Calculated properties

At the Boltzmann equation in r2SCAN+U level, Mg2MnNb2O8 (space group C2/c, no. 15) shows a share of the lattice thermal conductivity that is tunnelling between modes at 300 K by the Boltzmann equation in r2SCAN+U of 13.00 % and a mean width of the phonons, as a share of their frequency, at 300 K by the Boltzmann equation in r2SCAN+U of 1.80 %.
At the r2SCAN meta-GGA level, Y2Co5B4 (space group Fmmm) shows a volume of 11.2 Å³ per atom.
According to Boltzmann equation in r2SCAN+rVV10, with Mg's mass set to 112.4, Mg2ZnTe3 (space group Cc, no. 9) (temperature: 300, mass of: Mg, mass: 112.4) has a mean lattice thermal conductivity at 300 K by the Boltzmann equation in r2SCAN, with one element's mass changed of 5.90 W/(m K), a lattice thermal conductivity in its best direction at 300 K by the Boltzmann equation in r2SCAN, with one element's mass changed of 6.25 W/(m K), a lattice thermal conductivity in its worst direction at 300 K by the Boltzmann equation in r2SCAN, with one element's mass changed of 5.56 W/(m K), a ratio of the best direction's lattice thermal conductivity to the worst's at 300 K by the Boltzmann equation in r2SCAN, with one element's mass changed of 1.13, a mean lattice thermal conductivity with one isotope of each element at 300 K by the Boltzmann equation in r2SCAN, with one element's mass changed of 6.03 W/(m K) and a mean width of the phonons, as a share of their frequency, at 300 K by the Boltzmann equation in r2SCAN, with one element's mass changed of 1.15 %.
According to r2SCAN meta-GGA, the (100) surface plane of ScZr4N (space group C2/c, no. 15) has a surface energy of 1.62 J/m².
At the r2SCAN meta-GGA level, the (111) surface plane of YInSn2 (space group Cmmm, no. 65) shows a work function of 3.79 eV.
At the r2SCAN meta-GGA level, the (102) surface plane of MgCdZn2Se4 (space group I-42m, no. 121) shows a surface energy of 0.43 J/m².
At the r2SCAN+U level, VO2(B) (space group C2/m) shows a formation energy of -2.46 eV per atom. Experimentally, VO2 (alpha, monoclinic, P21/c) has a formation enthalpy of -717.6 kJ/mol, or -2.479 eV/atom (298 K).
At the r2SCAN meta-GGA level, TbFe4B (space group P6/mmm, no. 191) shows a density of 8.29 g/cm³, an energy above competing phases of 20 meV/atom and a states at Fermi level of 0.40 per eV per atom.
At the r2SCANh, of the electrons alone, at long wavelengths level, Li3B3As2O9 (space group P21/c, no. 14) shows a birefringence of 0.186 and a refractive index of 1.759.
According to r2SCAN meta-GGA, Hg4GeS6 (space group Cc, no. 9) has a formation energy of -0.26 eV per atom.
According to r2SCAN meta-GGA, U3Co2Si7 (space group Cmmm, no. 65) has a width of the hyperbolic range of photon energy of 0.00 eV, a chroma C* of 2, a lightness L* of 77.5, a redness a* of 0.00, a yellowness b* of 2 and a least plasma energy over polarisations of 1.15 eV.
At the r2SCAN meta-GGA level, CaZn2O3 (space group Cmc21, no. 36) shows a formation energy of -2.12 eV per atom.
At the HSE06 hybrid DFT level, AgHg2AlS4 (space group I-42m, no. 121) shows a lattice thermal conductivity in its best direction at 300 K by the Boltzmann equation in HSE06 of 0.88 W/(m K).
According to Meep, on r2SCAN, ScPtGa (space group Pnma, no. 62) has a wire-grid extinction ratio at 365 nm of 29.6 dB and a wire-grid transmittance at 365 nm of 65 %.
According to Boltzmann equation in r2SCAN, Ba3Ga2N4 (space group Pnna, no. 52) has a share of the lattice thermal conductivity that is tunnelling between modes at 300 K by the Boltzmann equation in r2SCAN of 19.39 %, a ratio of the best direction's lattice thermal conductivity to the worst's at 300 K by the Boltzmann equation in r2SCAN of 2.21, a lattice thermal conductivity in r2SCAN at 300 K in the worst direction of 1.40 W/(m K), a mean width of the phonons, as a share of their frequency, at 300 K by the Boltzmann equation in r2SCAN of 2.47 % and a mean lattice thermal conductivity at 300 K by the Boltzmann equation in r2SCAN of 2.05 W/(m K).
At the r2SCAN meta-GGA level, ScInTe3 (space group C2/m) shows a bulk modulus of 38 GPa.
According to r2SCAN meta-GGA, Sr2Ga2TaSbO10 (space group P-1, no. 2) has a density of 5.99 g/cm³, an energy above competing phases of -3 meV/atom and a cohesive energy of 5.62 eV/atom.
According to r2SCAN+rVV10, TiTa2Mo (space group F-43m, no. 216) has a density of 12.49 g/cm³, an energy above competing phases of 130 meV/atom, a cohesive energy of 6.89 eV/atom and a states at Fermi level of 1.47 per eV per atom.
At the DFT (PBEsol) level, Nb3Se2 (space group I4/mmm, no. 139) shows a resistivity at 300 K of a square wire 8 nm wide of 28.8 μΩ cm.
At the r2SCAN meta-GGA level, the (001) surface of Ag2Se (space group P212121) shows a surface energy of 0.44 J/m².
According to r2SCAN+rVV10, the (01-12) surface of TlSbF6 (space group R-3m) has a surface energy of 0.22 J/m².
At the r2SCAN meta-GGA level, BaGa2GeSe6 (space group P1, no. 1) shows a net magnetic moment of 0.00 μB per atom.
According to r2SCAN+rVV10, SrAu2GeSe4 (space group I222, no. 23) has a volume of 26.4 Å³ per atom.
According to r2SCAN meta-GGA, Ag2GeSeS2 (space group Cc, no. 9) has a density of 5.11 g/cm³, an energy above competing phases of 17 meV/atom and a cohesive energy of 3.28 eV/atom.
At the r2SCAN meta-GGA level, the (10-14) surface plane of Mo3N2 (space group R-3m, no. 166) shows a surface energy of 2.75 J/m².
At the r2SCAN meta-GGA level, Li2Mg2Si5O13 (space group P-1, no. 2) shows a lattice thermal conductivity along a at 300 K by the Boltzmann equation in r2SCAN of 2.87 W/(m K), a lattice thermal conductivity along b at 300 K by the Boltzmann equation in r2SCAN of 2.72 W/(m K), a lattice thermal conductivity along c at 300 K by the Boltzmann equation in r2SCAN of 3.06 W/(m K), a free path beyond which half of the heat is carried at 300 K by the Boltzmann equation in r2SCAN of 18.2 nm, a mean lattice thermal conductivity with one isotope of each element at 300 K by the Boltzmann equation in r2SCAN of 3.02 W/(m K) and a share of the heat-carrying phonons' scattering that is by four-phonon collisions at 300 K by the Boltzmann equation in r2SCAN of 16.0 %.
According to TASK, GaSI (space group Pca21, no. 29) has a calculated band gap of 3.42 eV.
At the Boltzmann equation in r2SCAN+U level, Cu2ScO4 (space group C2/c, no. 15) (remark: without scattering by spins) shows a ratio of the lattice thermal conductivity in r2SCAN+U at 300 K in the best direction to that in the worst of 1.39, a lattice thermal conductivity in r2SCAN+U at 300 K in the worst direction of 11.42 W/(m K) and a mean lattice thermal conductivity at 300 K by the Boltzmann equation in r2SCAN+U of 13.24 W/(m K).
According to r2SCAN meta-GGA, the (110) surface plane of TaWB (space group P4/mbm, no. 127) has a surface energy of 3.71 J/m².
At the r2SCAN meta-GGA level, Ta5W2 (space group I4/mmm, no. 139) shows a mean ε2 of the transitions between bands from 800 to 2500 nm of 19.6, a mean absorption of a small sphere in water from 700 to 1350 nm of 6.1 μm² per μm³ and a mean absorption of a small sphere in water from 400 to 700 nm of 13.5 μm² per μm³.
At the Boltzmann equation in r2SCAN+U level, CoTi2O2(PO4)2 (space group P21/c) (remark: without scattering by spins) shows a ratio of the best direction's lattice thermal conductivity to the worst's at 300 K by the Boltzmann equation in r2SCAN+U of 1.32, a lattice thermal conductivity in its worst direction at 300 K by the Boltzmann equation in r2SCAN+U of 4.18 W/(m K), a mean lattice thermal conductivity at 300 K by the Boltzmann equation in r2SCAN+U of 4.74 W/(m K) and a mean lattice thermal conductivity in r2SCAN+U at 300 K in grains of 20 nm of 2.57 W/(m K).
At the r2SCAN meta-GGA level, Ca2NiGaO5 (space group Ima2, no. 46) shows a shear modulus of 61 GPa and a Young's modulus of 159 GPa.